{"formula": "(101)-oriented alpha-cristobalite SiO₂ with 4.9 Q3 Si-OH surface sites per nm²", "case": "band of the antisymmetric W-F stretch of F bonded to W (mixed with the motion of the slab's own bonds; the higher in wavenumber of 2 such; 2 modes per cell) at the reacting site after the step O-SiMe3* + WF6 → O-WF5* + SiMe3F (earlier: SiMe3(NMe2) binds at O-H and loses NMe2 as HNMe2), 1.6 nm² per periodic cell", "xc": "r2SCAN+rVV10", "remark": "not checked against measurements; the product may have lower forms; less sure, as it couples to atoms that were held", "infrared intensity (per cell, field normal to the surface) [km/mol]": 17}